Computed values

Crystal  Case  Functional  Remark  E_seg at the most favorable segregation site, relative to a substitutional site in bulk Si (negative if bound) [eV]
As substituting for Si at the Σ13 (510)[001] symmetric tilt grain boundary in diamond-cubic Si  charge +1, one solute atom per 1.51 nm²  DFT-PBEsol  not checked against measurements; no finite-size charge correction  -0.17